Calculated properties

- WVS₂Te₂ (No. 187): DFT-LDA mean density of states in a window of roughly ±0.2 eV centred on E_F 0.494 states/eV per atom, spin polarisation in the vicinity of the Fermi level -19.85 %, largest local magnetic moment (spin contribution) 0.637 μB
- CoAl (No. 166): rSCAN mean density of states in a window of roughly ±0.2 eV centred on E_F 0.782 states/eV per atom, ⟨v_F⟩ 3.274 10⁵ m/s, spin polarisation in the vicinity of the Fermi level -63.77 %, largest local magnetic moment (spin contribution) 1.109 μB
- PdAuSn₂ (No. 164), +1% [0001] uniaxial strain: LAK mean density of states in a window of roughly ±0.2 eV centred on E_F 0.341 states/eV per atom, ⟨v_F⟩ 9.889 10⁵ m/s, elastic strain energy 0.713 meV/atom, applied uniaxial stress (σ > 0 for tension) 0.951 GPa
- Cu: revPBE mean density of states in a window of roughly ±0.2 eV centred on E_F 0.289 states/eV per atom, ⟨v_F⟩ 11.28 10⁵ m/s
- Li₂PtSb (No. 216), constrained to the Li₂PtGa lattice: r2SCAN meta-GGA mean density of states in a window of roughly ±0.2 eV centred on E_F 0.247 states/eV per atom, ⟨v_F⟩ 9.528 10⁵ m/s
- Sn₃Ge₂ (No. 127), -0.5% [110] uniaxial strain: AM05 mean density of states in a window of roughly ±0.2 eV centred on E_F 0.468 states/eV per atom
- NbMn (No. 65): r2SCAN meta-GGA mean density of states in a window of roughly ±0.2 eV centred on E_F 1.066 states/eV per atom, ⟨v_F⟩ 4.607 10⁵ m/s, spin polarisation in the vicinity of the Fermi level -12.37 %, largest local magnetic moment (spin contribution) 2.624 μB
- cubic ZrN: DFT (PBEsol) mean density of states in a window of roughly ±0.2 eV centred on E_F 0.326 states/eV per atom, ⟨v_F⟩ 10.37 10⁵ m/s, shear modulus (VRH average) 162.9 GPa, Young's modulus (Voigt–Reuss–Hill average) 407.0 GPa, elastic stiffness c11 591.4 GPa, elastic stiffness c12 109.8 GPa; vs experiment: shear modulus = 160 GPa, Young's modulus = 510 GPa (fcc), C11 = 471 GPa (rock salt), C12 = 88 GPa (rock salt)
- antifluorite Mg₂Pb, at 4 GPa: DFT (PBE) mean density of states in a window of roughly ±0.2 eV centred on E_F 0.080 states/eV per atom
- PtNi₃Si₄ (No. 6), (001) biaxial strain, ε_∥ = +1.5%, ε_⊥ = 0: r2SCAN meta-GGA mean density of states in a window of roughly ±0.2 eV centred on E_F 0.261 states/eV per atom, elastic strain energy 7.198 meV/atom, half-trace of the in-plane stress tensor (compression negative) 6.002 GPa
- Pt₅RuGe₂Si (No. 6): RPBE mean density of states in a window of roughly ±0.2 eV centred on E_F 0.538 states/eV per atom
- B2 NiMn (Pm-3m): r2SCAN meta-GGA mean density of states in a window of roughly ±0.2 eV centred on E_F 0.507 states/eV per atom, ⟨v_F⟩ 4.403 10⁵ m/s, spin polarisation in the vicinity of the Fermi level -39.01 %, largest local magnetic moment (spin contribution) 3.833 μB
- Sr2TiRuO6 (I4/m), -1% biaxial strain in the (110) plane: DFT (PBEsol) mean density of states in a window of roughly ±0.2 eV centred on E_F 0.562 states/eV per atom
- AgInNF (P3m1): PBE+D3(BJ) mean density of states in a window of roughly ±0.2 eV centred on E_F 0.474 states/eV per atom, ⟨v_F⟩ 3.644 10⁵ m/s
- BaGa2H2 (P-3m1): DFT (PBE) mean density of states in a window of roughly ±0.2 eV centred on E_F 0.060 states/eV per atom
- GePb₃C₄ (No. 25): r2SCAN+rVV10 mean density of states in a window of roughly ±0.2 eV centred on E_F 0.312 states/eV per atom